First-principles data

Hf8C3N3 (C2/m) by PET-OMAD-S (machine-learned potential) -> Hill shear modulus 121.5 GPa, Young's modulus (Voigt–Reuss–Hill average) 304.2 GPa, Voigt-Reuss-Hill Poisson ratio ν_VRH 0.252, polycrystalline longitudinal elastic wave velocity vl 5.256 km s⁻¹, shear sound speed (polycrystalline) 3.026 km s⁻¹, Debye temperature derived from elastic moduli 420.5 K